Calculated properties

Crystal; Symmetry; System; measured; Theory; Incompressibility [GPa]
rhombohedral B4C; R-3m; on the r2SCAN structure; bulk modulus = 247 GPa; RPA; 234